Simulation summary

| formula | symmetry | case | method | remark | result |
|---|---|---|---|---|---|
| tetragonal FePtNi$_{2}$ | I$\bar{4}$m2, #119 | - | DFT (r2SCAN) | - | K$_{0}$ 214 GPa |
| orthorhombic Ca$_{3}$VN$_{3}$ | Cmcm, #63 | (001) facet, 10.0 Å film | DFT-PBEsol | - | surface energy γ 0.90 J/m2 |
| B1 quicklime | - | Sc substitutional on Ca (ScCa), 12.5% Sc | r²SCANh | doubtful | total spin moment per cell 0.333 Bohr magnetons; maximum local spin moment 0.127 Bohr magnetons |
| rhombohedral LiSnS$_{2}$ | R$\bar{3}$m, #166 | (10$\bar{1}$0) facet, 4.3 Å film | r²SCAN+D3(BJ)-ATM | doubtful: a label or description may not fit the structure that was computed | surface energy γ 0.38 J/m2 |
| tetragonal ordered AlP$_{0.4}$Sb$_{0.6}$ | I$\bar{4}$m2, #119 | (100) facet, 4.2 Å film | HSE12s | - | EA 3.65 eV |
| monoclinic PdSeO$_{3}$ (palladium selenite) | P2$_{1}$/m, #11 | - | r²SCAN+rVV10 | - | mean Pd–neighbor distance (4 nearest neighbors) 2.016 angstrom |
| LiBaBiCl6 | P312 | - | DFT-PBEsol | doubtful | reciprocal of the direction-averaged inverse hole effective mass 2.643 m_0 |
| hexagonal Ir$_{2}$B$_{3}$ | P6$_{3}$/mmc, #194 | (10$\bar{1}$0) facet, 5.4 Å film | HSE12 | - | calculated bandgap 0.00 eV |
| IrNiSi | F-43m | Zn substituting for Si, 1 in 8 | DFT-PBEsol | doubtful | substitution energy 2.92 eV |
| tetragonal Sc$_{2}$PdAu | P4/mmm, #123 | (110) facet, 9.4 Å film | MS-PBEl | - | calculated bandgap 0.00 eV |
| trigonal ordered In$_{0.75}$Al$_{0.25}$N | P3m1, #156 | Pb substitutional on In (PbIn) (site 1 of 6), 1 in 18 | hybrid DFT (HSE06) | - | calculated maximum bandgap in the neighbourhood of the Fermi energy 0.495 eV; calculated HOMO-LUMO gap 0.000 eV |
| monoclinic EuI$_{2}$ (europium diiodide) | P2$_{1}$/c, #14 | - | HISS | - | calculated bandgap 3.91 eV |
| hexagonal Mg$_{3}$YSc$_{3}$ | P6$_{3}$/m, #176 | - | PET-OMAD-S (machine-learned potential) | - | G$_{H}$ 25.53 GPa; Young's modulus E in the Hill approximation 63.91 GPa; elastic modulus C$_{11}$ 70.60 GPa; elastic modulus C$_{12}$ 32.45 GPa; elastic modulus C$_{13}$ 21.71 GPa; elastic modulus C$_{33}$ 93.86 GPa |
| rhombohedral CuPtF$_{6}$ | R$\bar{3}$, #148 | Rh substitutional on Pt (RhPt), 1 in 4 | DFT-PBEsol | - | average DOS within approximately ±0.4 eV of the Fermi level 0.448 states/eV per atom; spin polarization ratio near the Fermi energy -74.14 %; total spin moment per cell 5 Bohr magnetons; maximum local spin moment 0.699 Bohr magnetons |
| rhombohedral RbAlSbH | R3m, #160 | (11$\bar{2}$0) facet, 4.4 Å film | DFT-PBEsol | - | EA 2.05 eV |
| cubic Mn$_{2}$CoSn | F$\bar{4}$3m, #216 | Fe substitutional on Sn (FeSn), 25% Fe | DFT (r2SCAN) | doubtful: the run may have ended in a false, metastable or unconverged electronic or spin state | average DOS within approximately ±0.4 eV of the Fermi level 0.433 states/eV per atom; spin polarization ratio near the Fermi energy -23.87 %; total spin moment per cell 39.9 Bohr magnetons; maximum local spin moment 4.060 Bohr magnetons |